{"compound": "the product complex of the gas-phase ligand exchange TaI5 + AlH3 → TaHI4 + AlH2I", "system": "singlet", "method": "ωB97X-D3(BJ)", "I-Al Mayer bond order (additional bond between the two reactants)": 0.68, "total Hirshfeld charge on the first reactant's atoms [e]": 0.04}